DFT results

When cyclo[CCHCHCHCH]_ads → cyclo[CCCHCHCH]_ads + H_ads at the Hf/N-terminated HfN(100) surface is calculated with optB88-vdW//rev-vdW-DF2 (remark: the same calculation in rev-vdW-DF2 missed its lab check), the activation barrier from the adsorbed reactant is 1.72 eV.
When the surface reaction BH3* → BH2* + H* over Mo(321) in the presence of 1.8 adsorbed acac groups per nm² (1.67 nm² cell, acac: acetylacetonate) is calculated with rev-vdW-DF2 (remark: this method missed its lab check on clean surfaces' barriers; the layer has a lower arrangement that the search missed), the activation barrier from the adsorbed reactant is 0.04 eV and the reverse activation barrier from the separately adsorbed products is 0.75 eV.
We ran RPBE//rev-vdW-DF2 on the bond-breaking step N2H4* → NH2NH* + H* on fluorine-precovered iridium (211), 12.8 F nm⁻² (1.09 nm² cell) (remark: the layer rearranges into a higher form than its reference, and a lower one may exist) and found that its activation barrier from the adsorbed reactant is 1.75 eV.
We ran optB88-vdW//rev-vdW-DF2 on the elementary step C2H2* → CHC* + H* on the Al/Cu-terminated θ-CuAl2(101) surface (remark: the same calculation in rev-vdW-DF2 missed its lab check) and found that its activation barrier from the adsorbed reactant is 1.80 eV and its energy of the transition state relative to the gas-phase reactant is -0.23 eV.
When the reaction Rh(CH2CHCH2)(CO)2* → Rh(CH2CHCH)(CO)2* + H* on Rh(211) precovered with 1.9 CH2CHCH2 per nm² (1.07 nm² cell) is calculated with rev-vdW-DF2 (remark: this method missed its lab check on clean surfaces' barriers; the layer rearranges into a higher form than its reference, and a lower one may exist), the activation barrier from the adsorbed reactant is 0.32 eV.
We ran r2SCAN+rVV10//rev-vdW-DF2 on the reaction RuOF4* → RuF4* + O* on Ru(0001) precovered with 7.9 CO per nm² (1.02 nm² cell) (remark: the same calculation in rev-vdW-DF2 missed its lab check on clean surfaces' barriers) and found that its activation barrier from the adsorbed reactant is 0.17 eV, its energy of the transition state relative to the gas-phase reactant is -4.51 eV and its energy of the transition state less that on the clean surface, both relative to the gas is 0.87 eV.
We ran optB88-vdW//rev-vdW-DF2 on the reaction Ni(EtCp)2* → Ni(EtCp)* + (EtCp)* on Ni/Si-terminated NiSi(111) precovered with 2.6 Si per nm² (1.54 nm² cell) (remark: the same calculation in rev-vdW-DF2 missed its lab check on clean surfaces' barriers; DFT didn't follow the whole path) and found that its activation barrier from the adsorbed reactant is 1.33 eV and its energy of the transition state relative to the gas-phase reactant is -0.59 eV.
We ran optB88-vdW//rev-vdW-DF2 on the reaction Cu(cyclo[CCHCHCHCH])* → Cu* + cyclo[CCHCHCHCH]* on Al/Cu-terminated η2-CuAl(001) (axes b < c < a) (remark: the same calculation in rev-vdW-DF2 missed its lab check) and found that its activation barrier from the adsorbed reactant is 0.37 eV.
We ran r2SCAN+rVV10//rev-vdW-DF2 on the reaction Si2H6* → SiH3SiH2* + H* on Si-terminated IrSi(011) (axes b < a < c) precovered with 2.5 CH2CHCH2 per nm² (1.57 nm² cell) (remark: the same calculation in rev-vdW-DF2 missed its lab check on clean surfaces' barriers; it may split as it lands; the saddle has no imaginary mode on a rigid slab; the saddle is mainly another motion than the bond's breaking) and found that its activation barrier from the adsorbed reactant is 0.23 eV.
When the elementary step N2O* + * → NO* + N* on Pt(111) is calculated with optB88-vdW//rev-vdW-DF2 (remark: the same calculation in rev-vdW-DF2 missed its lab check; an earlier saddle may be higher), the activation barrier from the adsorbed reactant is 0.34 eV and the energy of the transition state relative to the gas-phase reactant is 0.13 eV.
When the reaction Al(N(CH3)2)(MeCp)* → Al(MeCp)* + N(CH3)2* on Al-terminated D023-ZrAl3(110) is calculated with r2SCAN+rVV10//rev-vdW-DF2 (remark: the same calculation in rev-vdW-DF2 missed its lab check), the activation barrier from the adsorbed reactant is 0.84 eV.
When dissociation of adsorbed cyclo[CH(SiH2)CHCHCHCH] into adsorbed Cp and adsorbed SiH2 on Mo/Si-terminated tetragonal MoSi2(110) is calculated with optB88-vdW//rev-vdW-DF2 (remark: the same calculation in rev-vdW-DF2 missed its lab check), the activation barrier from the adsorbed reactant is 0.66 eV.
When the reaction CH3C(CH3)NCCHN* → CH3C(CH2)NCCHN* + H* on Co/Si-terminated CoSi2(110) is calculated with RPBE//rev-vdW-DF2, the activation barrier from the adsorbed reactant is 1.33 eV.
When the elementary step Al(CH3CH(CH2)CH3)Cl2* → Cl* + Al(CH3CH(CH2)CH3)Cl* on the Al termination of Ni2Al3(10-11) is calculated with optB88-vdW//rev-vdW-DF2 (remark: the same calculation in rev-vdW-DF2 missed its lab check), the activation barrier from the adsorbed reactant is 0.40 eV and the energy of the transition state relative to the gas-phase reactant is -2.23 eV.
We ran optB88-vdW//rev-vdW-DF2 on Al(Me-amd)Cl2* → AlCl2* + Me-amd* on Al/Ru-terminated RuAl(110) (Me-amd: N,N'-dimethylacetamidinate) (remark: the same calculation in rev-vdW-DF2 missed its lab check; the top lies below the separated reactants or products) and found that its activation barrier from the adsorbed reactant is 0.09 eV and its energy of the transition state relative to the gas-phase reactant is -2.06 eV.
When the splitting of Al(C2H5)Cl* into AlCl* and C2H5* on the NiAl(100) surface with aluminum as the outermost layer is calculated with r2SCAN+rVV10//rev-vdW-DF2 (remark: the same calculation in rev-vdW-DF2 missed its lab check), the activation barrier from the adsorbed reactant is 0.42 eV.